DFT results

indium monosulfide (InS), 2D form
functional: r2SCAN+D3(BJ)
valence band maximum below the vacuum level: 6.69 eV

molybdenum diselenide (MoSe<sub>2</sub>), 2D form
functional: DFT-r2SCAN
valence band maximum below the vacuum level: 5.57 eV

MoS2, sheet, +3% uniaxial strain along a shortest lattice vector, other dimensions held
functional: DFT-HSE06
valence band maximum below the vacuum level: 6.31 eV

MnCdCl4, 2D form, fixed MgCdCl4 cell
functional: vdW-DF
valence band maximum below the vacuum level: 6.76 eV

ScSbSTe<sub>2</sub>, 2D form
functional: DFT-HSE06
remark: doubtful
valence band maximum below the vacuum level: 5.47 eV

indium monoselenide (InSe), 2D form
functional: DFT-PBE
valence band maximum below the vacuum level: 5.94 eV

lead(II) iodide (PbI<sub>2</sub>), 2D form
functional: DFT-PBE
valence band maximum below the vacuum level: 6.47 eV

BiSbSeTe2, sheet
functional: DFT-PBEsol
valence band maximum below the vacuum level: 5.16 eV

tungsten molybdenum sulfide WMoS<sub>4</sub>, 2D form, +1.5% in-plane biaxial strain
functional: DFT-PBEsol
valence band maximum below the vacuum level: 5.84 eV

TlF, sheet
functional: HSE06@PBE
valence band maximum below the vacuum level: 6.61 eV

ZrPtSe<sub>2</sub>Te<sub>2</sub>, 2D form, +1.5% in-plane biaxial strain
functional: WC
remark: doubtful
valence band maximum below the vacuum level: 4.93 eV

Al<sub>2</sub>NCl, 2D form, +0.75% in-plane biaxial strain
functional: DFT-PBE
valence band maximum below the vacuum level: 5.38 eV

InSbTe<sub>3</sub>, 2D form
functional: DFT-r2SCAN
remark: doubtful
valence band maximum below the vacuum level: 5.03 eV

W<sub>2</sub>SSe<sub>3</sub>, 2D form
functional: DFT-PBE
remark: doubtful
valence band maximum below the vacuum level: 5.07 eV

In2GaS3, sheet
functional: DFT-PBE
valence band maximum below the vacuum level: 6.20 eV

tungsten molybdenum oxide WMoO<sub>6</sub>, 2D form
functional: DFT-HSE06
remark: doubtful
valence band maximum below the vacuum level: 8.99 eV